Computed values

* clean ruthenium (0001) surface, reaction [C9H15N2]* + HfCl4 → Cl* + [C9H15N2]HfCl3* at a full inhibitor layer of 1,3-diisopropylimidazol-2-ylidene (bound by IiPr → C9H15N2* + ½ H2; 1.9 per nm²), surface cell area 1.57 nm²: r²SCAN+rVV10 (remark: not checked against measurements) TS energy relative to separated reactants 1.36 eV, surface reaction barrier starting from the adsorbed state 1.85 eV, reaction energy with the products still adsorbed, referenced to the separated reactants -0.20 eV
* amorphous HfO2 with 6.7 OH/nm², reaction O-[C3H9Si]* + HfI4 → O-HfI3* + [C3H9Si]I at a full inhibitor layer of (dimethylamino)trimethylsilane (bound by SiMe3(NMe2) + H* → SiC3H9* + C2H7N; 2.5 per nm²), surface cell area 1.19 nm²: r²SCAN+rVV10 (remark: not checked against measurements; one patch of a glass that a learned potential made) TS energy relative to separated reactants 1.21 eV, surface reaction barrier starting from the adsorbed state 2.15 eV, reaction energy with the products still adsorbed, referenced to the separated reactants -0.61 eV, ΔE_rxn (separated reactants → separated products) -1.26 eV
* clean TiN(100) surface, reaction Ru(cymene)(chd) → Ru(chd)* + cymene* (Ru(cymene)(chd) = (1,3-cyclohexadiene)(p-cymene)ruthenium) at a full inhibitor layer of aniline (bound by aniline → C6H6N* + ½ H2; 4.5 per nm²), less one molecule per cell,, surface cell area 1.78 nm²: optB88-vdW//r²SCAN+rVV10 (remark: not checked against measurements; from a constrained structure, not a true saddle; the inhibitors move aside, over an unknown barrier) TS energy relative to separated reactants 4.29 eV, inhibitor-induced shift in transition-state energy (inhibited minus uninhibited surface, each at its best site) 4.67 eV
* clean copper (111) surface, reaction [C2H4S2]H* + Ru(EtCp)2 → [C2H4S2]Ru(EtCp)* + EtCpH (Ru(EtCp)2 = bis(ethylcyclopentadienyl)ruthenium) at a full inhibitor layer of 1,2-ethanedithiol (bound by ethanedithiol → C2H5S2* + ½ H2; 6.1 per nm²), surface cell area 1.48 nm²: optB88-vdW//r²SCAN+rVV10 (remark: not checked against measurements) TS energy relative to separated reactants 0.77 eV, surface reaction barrier starting from the adsorbed state 1.65 eV, reaction energy with the products still adsorbed, referenced to the separated reactants -0.43 eV, ΔE_rxn (separated reactants → separated products) 1.05 eV